compound & case & theory & remark & result \\
\hline
BSG oxide with a 4:15 B-to-Si atomic ratio (simulation cell Si$_{30}$B$_8$O$_{72}$) & reaction B-O + H2O → B-OH + H-O of one molecule with one B-O bond, at one 1.36 Å bond picked as typical, with the attacked B bonded to 3 O, and the leaving O to 1 B and 1 Si at an angle of 150° to the bond & PBE0-D3(BJ) on r2SCAN+rVV10 geometries & barely checked against measurements; the glass is a bond-switching model; probably about 0.2 eV too low, to judge by coupled cluster on molecules & TS energy (relative to the isolated molecule and bare glass) 0.64 eV; activation energy E$_a$ from the lowest-energy pre-reaction state at the bond 1.12 eV \\
amorphous InGaZnO$_4$ cooled from the melt at 3 K/ps & In atom (neighbours O at 2.10, 2.11, 2.15, 2.18, 2.19 and 2.26 Å; nearest metal Ga at 2.98 Å), defect-free, quenched sample 7 & DFT-r2SCAN & not checked against measurements; a learned potential made the glass & initial-state In 1s core-level binding energy shift relative to the In average in the defect-free film -0.62 eV \\
the aqueous equilibrium [Ru(H2O)6]³⁺ + C2H3N4⁻ ⇌ [Ru(C2H4N4)(OH)(H2O)4]²⁺ + H2O & ligand, in any protonation state: 3-amino-1,2,4-triazole & r2SCAN-D4/SMD//B3LYP-D4 with 12 explicit outer waters & the same calculation in ωB97M-V/SMD missed its lab check; the method's mean absolute error on like measurements is 1.9 log units & log10 K$_{assoc}$ at T = 25 °C 19.2 \\
bare TiN(100) slab & reaction Ru(PhEt)(Et-chd) → Ru(PhEt)* + Et-chd* (Ru(PhEt)(Et-chd) = (1-ethyl-1,4-cyclohexadiene)(ethylbenzene)ruthenium) at a full inhibitor layer of acetic acid (bound by AcOH → C2H3O2* + ½ H2; 5.6 per nm²), less one molecule per cell,, 1.78 nm² cell, gas at 10 Pa & transition-state theory on optB88-vdW//r2SCAN+rVV10 & not checked against measurements; a by-product's leaving isn't counted; a spectator ligand has slipped on or left its metal; from a constrained structure, not a true saddle; with estimated vibrations & log10 of the site-normalised net rate (s⁻¹) at 150 °C, parallel reactions not considered -23.4; log10 of the site-normalised net rate (s⁻¹) at 250 °C, parallel reactions not considered -19.0; log10 of the site-normalised net rate (s⁻¹) at 350 °C, parallel reactions not considered -16.2 \\
amorphous SiO2 with 4.1 OH per nm² & N atom (in a molecule with no bond to the surface; bonded to H, N and C) of intact adsorbed benzotriazole, coverage 0.69 per nm² & HSE06 ΔSCF on r2SCAN+rVV10 geometries & its lab check passed, but had no case like this; one small patch, and a learned potential made the glass; the surface is metastable, as it has a lower form & E$_B$(N 1s) (adsorbate-free surface E$_{vac}$ = 0, calibrated to one experimental line) 407.06 eV \\
gas-phase proton-transfer reaction Zn(CH$_3$)$_2$ + HCl → Zn(CH$_3$)Cl + CH$_4$ & - & ωB97M-V//ωB97X-D3(BJ) & - & reaction enthalpy ΔH$_r$ (298 K) -157.0 kJ mol⁻¹; molar Gibbs energy change on reaction at 100 °C and a pressure of 1 bar -152.1 kJ mol⁻¹; molar Gibbs energy change on reaction at 200 °C and a pressure of 1 bar -150.8 kJ mol⁻¹; molar Gibbs energy change on reaction at 300 °C and a pressure of 1 bar -149.3 kJ mol⁻¹; molar Gibbs energy change on reaction at 400 °C and a pressure of 1 bar -147.7 kJ mol⁻¹ \\
unimolecular decomposition of Ti(O)H$_2$(g) to TiH$_2$(g) and O(g) & - & CCSD(T)//ωB97X-D3(BJ) & not checked against measurements; some of this molecule's thresholds have a large triples correction & BDE at 0 K 7.30 eV \\
gaseous CCl2Br2 & name: dibromodichloromethane & CCSD(T)//ωB97X-D3(BJ) & not checked against measurements; spin-contaminated & negative-ion vertical detachment energy 2.80 eV \\